Q: What does harmonic transition-state theory on rev-vdW-DF2 give for cyclo[CH(SiI)CHCHCHCH]* → C5H5* + SiI* on the Si-terminated IrSi(011) surface (b < a < c) (remark: this method missed its lab check on barriers; an adsorbate has partly split; no saddle, as the path falls straight to the products; further bonds break past the saddle)?
A: The log10 of the site-normalized backward rate constant in s⁻¹ at unit coverages, 300 °C is 12.7.

Q: What does GGA-PBEsol give for vacancy-assisted diffusion of substitutional titanium on zinc sites in zincite (ZnO) (path: the lowest for long-range travel within one plane, charge 0) (remark: a rival form or path lies close; not checked against measurements)?
A: The lowest principal value of the elastic dipole difference, saddle point minus orientation-averaged ground state (positive = expansive) is -15.5 eV, the middle eigenvalue of ΔP = P_saddle − ⟨P_ground state⟩, with ⟨ ⟩ the average over orientations (positive for lattice expansion) is -5.3 eV and the highest principal value of the activation elastic dipole tensor (saddle point minus orientation-averaged ground state, positive for expansion) is -4.0 eV.

Task: estimate the rev-vdW-DF2 result for PH2(ads) on NiSi2(111) with Si termination.
Answer: Bader net charge Q_ads -0.39 e, ΔΦ upon adsorption (1 adsorbate per 1.15 nm²) -0.01 eV and upper end of the adsorbate's harmonic vibrational spectrum 2276 cm-1

Task: estimate the r²SCAN result for the 180° polarization domain wall with (110) as its wall plane in ferroelectric tetragonal BaTiO3 (at -3% biaxial strain across the polar axis) (remark: the same calculation in r2SCAN+rVV10 missed its lab check).
Answer: 2ξ from tanh fit of the wall profile 3.0 Å

Task: estimate the scalar-relativistic LDA result for an isolated neutral P–Re atom pair (lowest electronic state found, head-on collision, by centre-of-mass energy) (remark: not checked against measurements).
Answer: r_min(E = 1000 eV) 0.573 Å and r_min(E = 3000 eV) 0.4037 Å

Q: What does HISS + one-dimensional multiphonon theory with HSE06 coupling give for the aluminum–vacancy complex (Al(Zn)–Vac(O)) in InGaZnO4 (indium gallium zinc oxide) in P2/m, #10 (with its cations ordered, on the O site with 3 In + 1 Zn neighbours at a mean 2.12 Å, net spin 0 μB at charge +3 and 1 μB at charge +2) (remark: one charge is never the lowest (negative U); the pair isn't bound at some charges; from an extrapolated curve; near or past the s-wave limit, so it only shows fast capture; such values missed their lab check badly, and real capture can be far faster)?
A: The direct nonradiative multiphonon electron capture cross section at T = 300 K, initial charge state +3 is 1.9e-11 cm².

Q: What does rev-vdW-DF2 give for H2 adsorbed on C-precovered Ir(111) with 3.9 C atoms per nm² (1.03 nm² cell) (remark: this method missed its lab check on clean surfaces; an adsorbed state may be short-lived; only a state on top of the layer, and a chemisorbed one may have been missed)?
A: The adsorption energy ΔE_ads (exothermic negative) is -0.04 eV.

Q: What does TASK on r2SCAN+rVV10 geometries give for a shorted capacitor of tetragonal (P4mm) BaTiO3 (001) between Rh-ended RhAl(001) electrodes (17 cation planes thick, ending in BaO, CsCl-type RhAl strained to fit the film, abrupt single-domain model) (remark: not checked against measurements; the electrode is strained by up to 5.7%)?
A: The out-of-plane electric field in the film (negative when opposite to the polarization) is -0.2 MV/cm.